Computed values

| formula | symmetry | case | functional | remark | substitution energy [eV] |
|---|---|---|---|---|---|
| Mo2S2SeTe | P-6m2 | Br incorporated on the Se sublattice, 1 of 6 replaced | DFT-LDA | doubtful: it includes the strain energy of another functional's geometry | 0.50 |
| LaCu2Bi2S2O4 | C2/m | Cl substituting for S, 1 in 8 | HSE06+D3(BJ) | - | -1.27 |
| Mg2CdHgSe4 | I-42m | As substituting for Se, 1 in 16 | HSE06 hybrid DFT | doubtful: it includes the strain energy of another functional's geometry | 2.60 |
| fergusonite LaNbO4 | C2/c | As substituting for Nb, 1 in 4 | DFT (PBEsol) | doubtful: two programs disagree under PBEsol | 4.80 |
| Ca2RuIr3Si4 | P-4m2 | Sr substituting for Ca, 1 in 8 | vdW-DF-C09 | doubtful: it includes the strain energy of another functional's geometry | 0.26 |
| ordered GaP0.25As0.75 | P-4m2 | Si incorporated on the P sublattice, 1 of 4 replaced | r²SCAN+D4 | - | 1.77 |
| barium magnesium phosphide BaMg2P2 | I4/mmm | Se incorporated on the P sublattice, 1 of 18 replaced | optB88-vdW | doubtful: it includes the strain energy of another functional's geometry | -0.51 |
| calcium vanadium oxide CaV2O5 | P2_1/m | Ba incorporated on the Ca sublattice, 1 of 4 replaced | DFT (PBEsol) | doubtful: it relaxed to a cell whose proportions differ from the given one's by over 8% | 0.34 |
| Pd-Zn compound PdZn7 | Fm-3m | In incorporated on the Zn sublattice (next to 12 Zn), 1 of 28 replaced | BEEF-vdW | doubtful: it includes the strain energy of another functional's geometry | 0.84 |
| barium cadmium arsenide Ba2Cd2As3 | C2/m | Al incorporated on the Cd sublattice (site 2 of 2), 1 of 12 replaced | N12 | doubtful: it includes the strain energy of another functional's geometry | 0.17 |
| Hf3S4Te2 | C2/m | Bi incorporated on the Hf sublattice (5-fold site), 1 of 9 replaced | rVV10 | - | 3.55 |
| Ru-Sn compound RuSn2 | I4/mcm | Au incorporated on the Sn sublattice, 1 of 16 replaced | PET-OMat-S (machine-learned potential) | - | 0.79 |